First-principles data

amorphous In-Ga-Zn oxide (In:Ga:Zn = 4:2:3), Ga atom (bonded to 4 O; 3.68 Å from the defect) at an O vacancy (charge +2; the missing O was bonded to 2 In and 1 Ga; nearest metals In at 2.3 Å, In at 2.3 Å, Ga at 2.4 Å, Zn at 2.6 Å and Zn at 3.4 Å)
functional: r2SCAN
remark: such values missed their lab check; a learned potential made the glass
quadrupole coupling C_Q of ⁷¹Ga: 13.2 MHz
field-gradient asymmetry η: 0.52

Si(001)(2×1)-H, gain peak (mostly the Si-H stretch of SiH bonded to three Si) in the infrared difference spectrum (after less before, reacting groups only, field normal to the surface, 20 cm-1 line width) of the step H* + H* → H2(g) (with one atom from each of two neighbouring top atoms that aren't dimerised (SiH-H and SiH-H); each site atom also has an outer H), in-plane cell area of 2.4 nm²
functional: r2SCAN+rVV10
remark: not checked against measurements; this method's intensities are noisy on Si and Ge, and weak ones by twofold or more; the product may have lower forms
infrared intensity gained (per cell, as that of one line of the same height): 27 km/mol

RhH(PF3)4* -> Rh(PF3)4* + H* on RhSi(011) with the MnP structure, Si-terminated, in the b < a < c setting
functional: harmonic transition-state theory on r2SCAN+rVV10//rev-vdW-DF2
remark: the same calculation in rev-vdW-DF2 missed its lab check on barriers
log10 of the forward rate constant in s⁻¹ (200 °C): 10.5
log10 of the forward rate constant in s⁻¹ (300 °C): 10.8
log10 of the forward rate constant in s⁻¹ (400 °C): 11.1
log10 of the backward rate constant in s⁻¹ (300 °C, per site at unit coverages): 2.6
log10 of the reaction probability per collision from the gas (300 °C): -0.3

Li2RhIn in F-43m, No. 216, r2SCAN lattice parameters and atomic positions
functional: HSE06
product ρλ of resistivity and mean free path (constant mean free path): 10.6 ×10⁻¹⁶ Ω m²

the aqueous cleavage of the Ga-P bond of Ga(OH)2(H2O)-PH2 (a cluster model of GaP) by HF2⁻, 3 further explicit waters, etchant at 1 mol/L, a path on which the metal first binds the new group
functional: ωB97M-V/SMD//B3LYP-D4
remark: this method missed its lab check; the metal has fewer neighbors than in many solids, so may react far more easily than its film; the metal may hold too few waters; ωB97M-V's barriers on metals are below measured ones
Gibbs energy barrier at 25 °C (largest rise from the reactants or any minimum reached first, even off the path): 79.6 kJ/mol
log10 of the Eyring rate per bond in s⁻¹ (25 °C, 1 mol/L of etchant): -1.1

CCCC adsorbed on Si-terminated IrSi(011) (axes b < a < c)
functional: RPBE//rev-vdW-DF2
remark: the same calculation in rev-vdW-DF2 missed its lab check
formation energy (against CH4(g) and H2(g)): 9.24 eV

α-Al2O3, substitutional nitrogen impurity at the oxygen site, charge 0, spin 1/2, about C2 symmetry, nucleus: O with 4 Al at 1.85 to 1.97 Å, 2.86 Å from the atom with the most spin, mean of 2 alike
functional: r2SCAN on HSE06 geometries
remark: in a test radical the isotropic part was over 25% off the all-electron value
isotropic ¹⁷O hyperfine coupling a: -0.56 MHz
axial ¹⁷O hyperfine coupling b (A∥ = a + 2b): -1.03 MHz

an adlayer of Cp on Al/Sc-terminated Al3Sc(111), 2.03 nm² cell
functional: r2SCAN+rVV10//rev-vdW-DF2
remark: not checked against measurements; the surface itself rearranges
mean formation energy per adsorbate (3.0 per nm², against CH4(g) and H2(g)): 5.37 eV
mean formation energy per adsorbate (3.4 per nm², against CH4(g) and H2(g)): 5.42 eV

wurtzite AlN with Gd on 16.7% of the cation sites, (0001) film at -3% biaxial strain, one quasi-random Al40Gd8N48 cell
functional: r2SCAN
remark: the same calculation in r2SCAN+rVV10 missed its lab check
optical permittivity perpendicular to c: 4.82
optical permittivity along c: 4.99

gas-phase reaction SnBr4 + HF → SnFBr3 + HBr
functional: r2SCAN-D4//PBE0-D3(BJ)
remark: not checked against measurements
reaction enthalpy at 298 K: 38.4 kJ/mol

amorphous Ta2O5 with 4.7 OH per nm², reaction O-H* + Ru(EtCp)2 → O-Ru(EtCp)* + EtCpH (Ru(EtCp)2 = bis(ethylcyclopentadienyl)ruthenium) at a full inhibitor layer of trimethoxy(propyl)silane (bound by Si(nPr)(OMe)3 + H* → SiC5H13O2* + CH4O; 1.6 per nm²), less one molecule per cell,, 1.27 nm² cell, gas at 10 Pa
functional: transition-state theory on r2SCAN+rVV10
remark: not checked against measurements; from a constrained structure, not a true saddle; one patch of a glass that a learned potential made; the slab has a lower form; with estimated vibrations
Arrhenius activation energy of the reaction from the adsorbed state (250 °C): 0.95 eV
log10 of the prefactor of the reaction from the adsorbed state in s⁻¹ (250 °C): 12.0
log10 of the rate constant of the reaction from the adsorbed state in s⁻¹ (250 °C): 2.9
log10 of the reverse rate constant in s⁻¹ (250 °C): 10.1
log10 of the forward rate per site in s⁻¹, ignoring the reverse reaction (250 °C): -1.1

amorphous InGaZnO4 with a low mass density of 5.53 g cm⁻³, Ga atom (bonded to 4 O; 3.55 Å from the defect) at an O vacancy (charge 0; the missing O was bonded to 2 In and 2 Zn; nearest metals In at 1.6 Å, In at 1.9 Å, Zn at 2.4 Å, Zn at 3.1 Å and Ga at 3.6 Å)
functional: LAK on r2SCAN geometries
remark: such values missed their lab check; a learned potential made the glass
quadrupole coupling C_Q of ⁷¹Ga: -17.7 MHz

bare W(110) slab, reaction Mo(NMe2)4 → Mo(NMe2)3* + NMe2* (Mo(NMe2)4 = tetrakis(dimethylamido)molybdenum) at a full inhibitor layer of acetylacetone (enol) (bound by Hacac → C5H7O2* + ½ H2; 2.7 per nm²), less one molecule per cell,, A = 1.48 nm², P = 10 Pa
functional: transition-state theory on r2SCAN+rVV10
remark: not checked against measurements; from a constrained structure, not a true saddle; the product can fall back, so it assumes a further step that takes 1 s; the top may be a constrained point on the way into the layer; with estimated vibrations
log10 of the net rate per site in s⁻¹, ignoring competing reactions (150 °C): -13.3
log10 of the net rate per site in s⁻¹, ignoring competing reactions (250 °C): -14.2
log10 of the net rate per site in s⁻¹, ignoring competing reactions (350 °C): -14.8

gas-phase reaction CH2CHCHO → CH2CH + HCO
functional: a collision-limit estimate on r2SCAN-D4//PBE0-D3(BJ) with Lindemann falloff
remark: not checked against measurements
log10 of an upper bound on the rate constant in s⁻¹ (300 °C, in 100 Pa of N2): -16.7

amorphous Si2N2O with 1.7 NH2, 3.4 OH and 3.4 NH per nm², etch step (*NH)(*O)SiF2 + H2O(g) → (*O)SiF2(OH) + *NH2 (H2O breaking the Si-N back bond; once the site has reacted with 1 HF), at the Si that starts bonded to F at 1.58, F at 1.60, O at 1.62 and N at 1.68 Å, whose 1.68 Å bond breaks, 1.18 nm² cell
functional: HSE06-D3(BJ)//r2SCAN+rVV10
remark: not checked against measurements; one patch of a glass that a learned potential made; one site of one small amorphous model; the surface is metastable, as it has a lower form
adsorption energy before reaction (negative if bound): -0.62 eV
reaction energy (from the separated reactants to the product, at the best site found): 0.70 eV

Si36F8O68 model of FSG (SiOF) containing 7 atom % F, one HCl molecule, at the migration bottleneck of one glass model, inside a ring with 7 Si and 7 O members, centred 2.02 Å from the nearest atom before gas insertion, tightest contact 1.80 Å from guest H to host O
functional: r2SCAN+rVV10
remark: the glass is a bond-switching model
length of the hop over the barrier: 5.2 Å
largest net move of an atom of the glass in the hop over the barrier: 0.4 Å
barrier of that single hop from its shallower side (at coarser settings): 0.40 eV
barrier of that single hop from its deeper side (at coarser settings): 1.26 eV

HfZrO4 in Pc, No. 7, substitutional rhodium impurity at the hafnium site, chemically ordered alloy, most stable configuration at every charge state
functional: r2SCAN
remark: not checked against measurements
relaxation volume (charge 0): -0.3 Å³

gaseous Cr(acac)3, name: tris(acetylacetonato)chromium
functional: ωB97M-V without VV10//ωB97X-D3(BJ)
dipole moment: 0.13 D

(0001) face of beta-Si3N4 bearing 6.0 NH2 and 6.0 NH species per square nanometre, C atom (in C5H13O2Si; bonded to 3 H and O; 3.2 Å above the adsorbate-free surface's top heavy atom) of the adsorbed product of the step N-H* + Si(nPr)(OMe)3 → N-Si(nPr)(OMe)2* + MeOH, surface coverage 0.67 nm⁻²
functional: HSE06 ΔSCF on r2SCAN+rVV10 geometries
remark: its lab check passed, but had no case like this; the product may have lower forms
core-level C 1s binding energy (from the vacuum level of the adsorbate-free surface, calibrated to one measured line): 291.20 eV

methylated amorphous SiO2 with 2.8 Si-CH3/nm² and 1.4 OH/nm² (model of SiOCH), inhibitor layer of acetic acid (bound by AcOH + OH* → C2H3O2* + H2O), A = 1.45 nm² per cell
functional: r2SCAN+rVV10
remark: this method missed its lab check on layers' densities and losses; another form might fill its gaps; one patch of a glass that a learned potential made; the slab may have a lower form
saturation coverage (until sites run out or further molecules gain over 0.6 eV less than the first): 0.7 molecules per nm²

polar orthorhombic Hf0.5Zr0.5O2 (space group Pca2_1) with 6.25% of the cations replaced by Sc and 3.12% of the anions replaced by F, stress-free, one SQS (Hf15Zr15Sc2O62F2), homogeneous switching, polar layers become spacers and spacers become polar
functional: HSE06 on r2SCAN+rVV10 geometries
remark: another path to the same state is lower
calculated band gap (at the transition state): 6.22 eV

non-crystalline Ga-Zn oxide of metal composition Ga:Zn = 1:2, Zn atom (bonded to 5 O; 2.93 Å from the defect) at interstitial H (charge +1; as a hydroxyl; nearest metals Ga at 2.4 Å, Zn at 2.4 Å, Zn at 2.4 Å, Zn at 2.7 Å and Zn at 2.9 Å)
functional: HSE06 on r2SCAN geometries
remark: such values missed their lab check; a learned potential made the glass; includes a lasting rearrangement of the glass
quadrupole coupling C_Q of ⁶⁷Zn: -30.2 MHz

In-Ga-Zn oxide (amorphous, 2:1:1 metal atomic ratio), O atom (bonded to 2 In and 1 Ga at 1.85 to 2.14 Å), pristine structure from quench run 3
functional: r2SCAN with semicore states
remark: such values missed their lab check; a learned potential made the glass
quadrupole coupling C_Q of ¹⁷O: 4.30 MHz

gas-phase reaction SnEt4 + H2S → SnEt3(SH) + C2H6
functional: ωB97M(2)//PBE0-D3(BJ)
remark: not checked against measurements; the barrier from the reactants' complex may be much higher
activation enthalpy at 298 K (one step, from separated reactants): 142.6 kJ/mol

CH2NH* → CH2N* + H* on Si-terminated HfSi(210) (b < c < a)
functional: harmonic transition-state theory on r2SCAN+rVV10//rev-vdW-DF2
remark: the same calculation in rev-vdW-DF2 missed its lab check on barriers
log10 of the forward rate constant in s⁻¹ (200 °C): 3.3
log10 of the forward rate constant in s⁻¹ (300 °C): 5.1
log10 of the forward rate constant in s⁻¹ (400 °C): 6.3
log10 of the backward rate constant in s⁻¹ (300 °C, per site at unit coverages): 1.9
log10 of the reaction probability per collision from the gas (300 °C): 0.0

pair of neutral Ag and Tl atoms in vacuum, pair energy minus the sum of the isolated-atom energies, lowest state found
functional: scalar-relativistic r2SCAN
remark: not checked against measurements; lacks spin-orbit coupling, which matters here
interaction energy (2 Å apart): 2.396 eV
interaction energy (2.2 Å apart): -0.373 eV
interaction energy (2.4 Å apart): -1.477 eV

chlorine substituting for oxygen in amorphous indium gallium zinc oxide (In:Ga:Zn = 10:1:1), O site, original bond lengths 1.84 Å (Ga), 2.04 Å (In), 2.14 Å (In)
functional: HSE06 (relaxed in HSE06)
remark: a learned potential made the glass; not checked against measurements; one site in one model; includes a lasting rearrangement of the glass
reaction energy of filling the O vacancy (negative if favourable) (from ½Cl2, charge 0 when empty and +1 when filled, Fermi level at the conduction band minimum): -1.62 eV
reaction energy of filling the O vacancy (negative if favourable) (from ½Cl2, charge +2 when empty and +1 when filled, Fermi level at the conduction band minimum): -1.55 eV

crystalline Si3Ge (P-4m2) with 7.5×10²⁰ cm⁻³ of Al impurities at 2.08% Si-site occupancy, ordered alloy, periodic array of neutral dopants, site beside 2 Si and 2 Ge, at the undoped r2SCAN lattice, site symmetry mm2, no spin-orbit coupling
functional: r2SCAN
remark: not checked against measurements; another form is close in energy, and other methods may prefer it
shift of the valence band edge on doping (aligned at the host's cores): 0.100 eV
spectral weight kept by the valence band edge: 96 %
share of the valence band edge on Al: 2.1 %
shift of the conduction band edge on doping (aligned at the host's cores): 0.053 eV
spectral weight kept by the conduction band edge: 98 %
share of the conduction band edge on Al: 1.0 %

a single Ru adatom on Ru(0001) with Ag in a quarter of its top layer
functional: transition-state theory on r2SCAN+rVV10 with PBEsol's prefactor
remark: not checked against measurements; the slab's magnetism may be an artefact; the added element's arrangement is assumed; the prefactor is assumed, and may be tenfold off
rate per path of exchange with a surface atom (25 °C): 1.4e-22 s⁻¹
rate per path of exchange with a surface atom (100 °C): 1.3e-15 s⁻¹
rate per path of exchange with a surface atom (250 °C): 1e-07 s⁻¹
rate per path of exchange with a surface atom (400 °C): 0.0026 s⁻¹

bond scission of adsorbed CH3C(N)NC(CH2)O that gives CH3C(N)NCCH2* and O* on copper (111)
functional: harmonic transition-state theory on rev-vdW-DF2
remark: this method missed its lab check on barriers
log10 of the forward rate constant in s⁻¹ (200 °C): -1.2
log10 of the forward rate constant in s⁻¹ (300 °C): 1.4
log10 of the forward rate constant in s⁻¹ (400 °C): 3.2
log10 of the backward rate constant in s⁻¹ (300 °C, per site at unit coverages): 9.7

isolated W atom adsorbed at the B-type ledge of Rh(111) (triangular microfacet geometry)
functional: transition-state theory on PBEsol
remark: the same calculation in r2SCAN+rVV10 missed its lab check on barriers; the adatom is metastable, as it's lower once it enters or rearranges the surface
rate per path of descending the step by a hop (25 °C): 0.00026 s⁻¹
rate per path of descending the step by a hop (100 °C): 0.44 s⁻¹
rate per path of descending the step by a hop (250 °C): 2100 s⁻¹
rate per path of descending the step by a hop (400 °C): 230000 s⁻¹

gas-phase bond fission of HNC yielding CN + H, parent molecule: hydrogen isocyanide
functional: PBE0-D3(BJ)//ωB97X-D3(BJ)
remark: not checked against measurements
bond dissociation energy at 0 K: 4.84 eV